Q: What does r²SCAN+U give for Li2CoSiO4 [P1]?
A: The ΔHf is -2.43 eV per atom.

In experiments on AgF2 (Pbca), the formation enthalpy is -347.3 kJ/mol (298 K).
Q: What does r²SCAN give for AgF2 [C2/c]?
A: The ΔHf is -1.27 eV per atom.

When LiOH·H2O (C2/m) is measured, the formation enthalpy is -188.77 kcal/mol for LiOH(H2O) (single crystal, 298 K).
Task: estimate the r²SCAN+rVV10 result for LiOH·H₂O [C2/m].
Answer: ΔHf -1.39 eV per atom

Q: What does r²SCAN give for FePd₃B [Pm-3m]?
A: The ΔHf is 0.03 eV per atom.

Q: What does r²SCAN give for Cu2Mg3S4 [P-43m]?
A: The ΔHf is -1.07 eV per atom.

Q: What does r²SCAN+rVV10 give for K3Sc3Zr2O10 [Cm]?
A: The ΔHf is -3.32 eV per atom.

Q: What does r²SCAN give for Zr3IrC [Cmcm]?
A: The ΔHf is -0.84 eV per atom.

Q: What does r²SCAN+rVV10 give for Fr₄TlBr₅ [R-3m]?
A: The ΔHf is -1.73 eV per atom.

Q: What does PBE give for Ta9Os5Rh2Ir4 [I-4]?
A: The ΔHf is -0.40 eV per atom.

Task: estimate the r²SCAN+rVV10 result for rock-salt manganese mononitride [Fm-3m].
Answer: ΔHf -0.66 eV per atom

Q: What does r²SCANh give for TlBaO2Br [P4mm]?
A: The ΔHf is -1.66 eV per atom.

Q: What does r²SCAN give for LiFeCoGe [F-43m] (no spin)?
A: The ΔHf is 0.19 eV per atom.

Task: estimate the PBE result for Sr₂Bi₃ [Pnna].
Answer: ΔHf -0.71 eV per atom

Task: estimate the r²SCAN result for Ti₆Si₂B [P-62m].
Answer: ΔHf -0.69 eV per atom

Task: estimate the r²SCAN result for Ti₃Co₄Ge₂Si [P3m1].
Answer: ΔHf -0.56 eV per atom

Task: estimate the r²SCAN+U result for Mn3O2(PO4)2 [P-1].
Answer: ΔHf -2.16 eV per atom